DFT results

gallium monochloride [Fm-3m] / r2SCAN+D4 / formation energy per atom -0.71 eV per atom
Y2PtIn8 [P4/mmm] / r2SCAN meta-GGA / calculated density 8.19 g/cm3 / energy relative to competing phases 11 meV/atom / E_coh per atom 3.55 eV per atom / DOS at the Fermi level 0.37 per eV per atom
PrCu2Al3 [P6/mmm] / r2SCAN meta-GGA / volume per atom 17.2 A^3/atom
(11-20)-oriented α-Ti2Be17 surface / r2SCAN meta-GGA / specific surface energy 2.65 J/m²
LiVF6 [R-3], temperature: 600 / Boltzmann equation in r2SCAN / mean relative phonon linewidth at 600 K (BTE, r2SCAN) 27.50 %
BeZn2GeP2Se2 [P-4m2] / r2SCAN meta-GGA / formation energy per atom -0.56 eV per atom
FeIr5 [Cmmm] / Meep, on r2SCAN / wire-grid PER at 193 nm 11.2 dB / wire-grid polarizer transmittance at 193 nm 27 %
In4GeS8 [F-43m] / r2SCAN+rVV10 / bulk modulus B_0 56 GPa